- D03 triiron aluminide: PBEsol density of states within about 0.2 eV of the Fermi level 0.862 states/eV per atom, mean Fermi velocity 2.500 10⁵ m/s, spin polarisation near the Fermi level -37.23 %, largest spin moment on one atom 2.337 μB [experiment: ordered moment = 2.2 μB (for Fe, Fe site with eight Fe neighbours)]
- WNbO4 (I-4m2), +0.75% uniaxial deformation along [100]: LDA density of states within about 0.2 eV of the Fermi level 0.228 states/eV per atom, energy relative to the unstrained cell 1.395 meV/atom, uniaxial stress, positive in tension 5.649 GPa
- Al5Cu3 (Pm): LDA density of states within about 0.2 eV of the Fermi level 0.297 states/eV per atom
- Al5Rh4Pt (P4/m): BLYP density of states within about 0.2 eV of the Fermi level 0.259 states/eV per atom
- Zn2AgMg (Fm-3m): PBE density of states within about 0.2 eV of the Fermi level 0.241 states/eV per atom, mean Fermi velocity 12.69 10⁵ m/s
- Ni3FeSi4 (R3): PBE density of states within about 0.2 eV of the Fermi level 0.384 states/eV per atom
- Cd3Sn2Se4Te (I4mm): LDA density of states within about 0.2 eV of the Fermi level 0.152 states/eV per atom
- rhombohedral Sb (R-3m), +1% biaxial strain in the (0001) plane: LDA (remark: doubtful) density of states within about 0.2 eV of the Fermi level 0.060 states/eV per atom